Within r2SCAN+rVV10, C16H18O6 (P-1) is found to have a dNN(H–O) of 1.00 Å, a dNN(C–H) of 1.08 Å, a dNN(C–O) of 1.24 Å and a closest C–C contact distance of 1.37 Å.
Within r2SCAN, TiIrPtZn (F-43m) is found to have a dNN(Ir–Zn) of 2.66 Å, a dNN(Ti–Ir) of 2.66 Å and a dNN(Ti–Pt) of 2.66 Å.
Within r2SCAN, LaPt2Ga (Pnma) is found to have a dNN(Pt–Ga) of 2.58 Å and a dNN(La–Pt) of 3.07 Å.
Within r2SCAN, MgZr5Zn4 (P4/mmm) is found to have a dNN(Zr–Zn) of 2.88 Å and a dNN(Mg–Zr) of 3.03 Å.
Within r2SCAN, Ba2AgO2Cl2 (I4/mmm) is found to have a dNN(Ag–O) of 2.15 Å, a dNN(Ba–O) of 2.81 Å and a dNN(Ag–Cl) of 3.03 Å.
Within r2SCAN, TaPd5 (Cmmm) is found to have a closest Pd–Pd contact distance of 2.71 Å and a dNN(Ta–Pd) of 2.71 Å.
Rb2SrPaSe4 (P2/m) was studied in r2SCAN+rVV10, where its dNN(Pa–Se) equals 2.85 Å, its dNN(Sr–Se) equals 3.08 Å and its dNN(Rb–Se) equals 3.36 Å.
Within r2SCAN+rVV10, PbGa2NpCl8 (P2/m) is found to have a dNN(Np–Cl) of 2.55 Å, a dNN(Ga–Cl) of 2.72 Å and a dNN(Pb–Cl) of 2.85 Å.
Within r2SCAN, Ta5Pt (C2/m) is found to have a dNN(Ta–Pt) of 2.82 Å and a closest Ta–Ta contact distance of 2.82 Å.
Rb2BaNpS4 (P2/m) was studied in r2SCAN+rVV10, where its dNN(Np–S) equals 2.67 Å, its dNN(Ba–S) equals 3.08 Å and its dNN(Rb–S) equals 3.25 Å.
OsO4 (I-42m) was studied in r2SCAN+rVV10, where its dNN(Os–O) equals 1.70 Å.
Within r2SCAN+U, Tutton salt Tl2Mn(SeO4)2·6H2O is found to have a dNN(H–O) of 0.98 Å, a dNN(Se–O) of 1.64 Å, a dNN(Mn–O) of 2.14 Å and a dNN(Tl–O) of 2.78 Å.
MnCoIr2 (I-4m2) was studied in r2SCAN, where its dNN(Co–Ir) equals 2.62 Å and its dNN(Mn–Ir) equals 2.62 Å.
Mg3Pd4Zn4 (I4/mmm) was studied in r2SCAN, where its dNN(Pd–Zn) equals 2.60 Å and its dNN(Mg–Pd) equals 2.72 Å.
Within r2SCAN, LaGdIr2P2O2 (P4mm) is found to have a dNN(Gd–O) of 2.28 Å, a dNN(Ir–P) of 2.36 Å and a dNN(La–O) of 2.36 Å.
Within r2SCAN, YSc3Mg12 (P4/mmm) is found to have a closest Mg–Mg contact distance of 3.17 Å, a dNN(Sc–Mg) of 3.17 Å and a dNN(Y–Mg) of 3.24 Å.